Simulation summary

When Cu₂O₂F [I4/mmm] is calculated with r2SCAN, the mean Bader charge on copper atoms is 1.38 e, the mean Bader charge on oxygen atoms is -1.03 e and the mean Bader charge on fluorine atoms is -0.70 e.

When WC-type hafnium monosulfide is calculated with r2SCAN, the mean Bader charge on hafnium atoms is 1.43 e and the mean Bader charge on sulfur atoms is -1.43 e.

When C₁₁H₁₀Cl₂N₄OZn [Fdd2] is calculated with r2SCAN+rVV10, the mean Bader charge on zinc atoms is 1.19 e, the mean Bader charge on carbon atoms is 0.45 e, the mean Bader charge on oxygen atoms is -1.26 e, the mean Bader charge on nitrogen atoms is -1.34 e, the mean Bader charge on hydrogen atoms is 0.18 e and the mean Bader charge on chlorine atoms is -0.69 e.

We ran r2SCAN on Ni₁₃Pt₃ [Amm2] and found that its mean Bader charge on nickel atoms is 0.14 e and its mean Bader charge on platinum atoms is -0.61 e.

We ran r2SCAN on Sc₄NiAl₃ [P4/mmm] and found that its mean Bader charge on scandium atoms is 1.35 e, its mean Bader charge on nickel atoms is -1.66 e and its mean Bader charge on aluminum atoms is -1.24 e.

We ran r2SCAN on ZrAu₉ [C2/m] and found that its mean Bader charge on zirconium atoms is 1.89 e and its mean Bader charge on gold atoms is -0.21 e.

We ran r2SCAN on MgNi₂Ga₂ [P4/mbm] and found that its mean Bader charge on magnesium atoms is 1.56 e, its mean Bader charge on nickel atoms is -0.69 e and its mean Bader charge on gallium atoms is -0.10 e.

We ran r2SCAN on LaNi4In6 [I-42m] and found that its mean Bader charge on lanthanum atoms is 1.38 e, its mean Bader charge on nickel atoms is -0.53 e and its mean Bader charge on indium atoms is 0.13 e.

When lithium hexatitanate [C2/m] is calculated with r2SCAN, the mean Bader charge on lithium atoms is 0.91 e, the mean Bader charge on titanium atoms is 2.34 e and the mean Bader charge on oxygen atoms is -1.22 e.

When Ba7Ca5 [Cmmm] is calculated with r2SCAN, the mean Bader charge on barium atoms is 0.34 e and the mean Bader charge on calcium atoms is -0.48 e.

When Ba₂Rh₃Ir₂B₄ [Fmmm] is calculated with r2SCAN, the mean Bader charge on barium atoms is 1.25 e, the mean Bader charge on rhodium atoms is -0.32 e, the mean Bader charge on iridium atoms is -0.64 e and the mean Bader charge on boron atoms is -0.06 e.

When La2IrAgZn [P21/m] is calculated with r2SCAN, the mean Bader charge on lanthanum atoms is 1.36 e, the mean Bader charge on iridium atoms is -1.56 e, the mean Bader charge on silver atoms is -1.06 e and the mean Bader charge on zinc atoms is -0.09 e.

When ZrRhPtCu [Pmmm] is calculated with r2SCAN, the mean Bader charge on zirconium atoms is 1.79 e, the mean Bader charge on rhodium atoms is -0.70 e, the mean Bader charge on platinum atoms is -1.10 e and the mean Bader charge on copper atoms is 0.01 e.

We ran r2SCAN on Ba₃ZnIn₂ [Cmmm] and found that its mean Bader charge on barium atoms is 1.09 e, its mean Bader charge on zinc atoms is -1.02 e and its mean Bader charge on indium atoms is -1.12 e.

We ran r2SCAN on Y2RhCu [Fm-3m] and found that its mean Bader charge on yttrium atoms is 1.57 e, its mean Bader charge on rhodium atoms is -2.00 e and its mean Bader charge on copper atoms is -1.14 e.

We ran r2SCAN on ZrTi6Sb6 [P6/mmm] and found that its mean Bader charge on zirconium atoms is 1.36 e, its mean Bader charge on titanium atoms is 0.93 e and its mean Bader charge on antimony atoms is -1.15 e.